r2SCAN+rVV10//rev-vdW-DF2 run on the reaction dmbd* → CH3C(CH)C(CH2)CH3* + H* on Ru(10-11), dmbd: 2,3-dimethylbutadiene (remark: the same calculation in rev-vdW-DF2 missed its lab check) finished: activation energy (E_a) relative to the adsorbed reactant state = 0.27 eV, apparent activation energy relative to the gas-phase reactant = -2.86 eV
r2SCAN+rVV10//rev-vdW-DF2 run on O loss from MoO(N(CH₃)₂)* on the Mo(111) facet giving Mo(N(CH₃)₂)* + O* (remark: the same calculation in rev-vdW-DF2 missed its lab check) finished: activation energy (E_a) relative to the adsorbed reactant state = 0.99 eV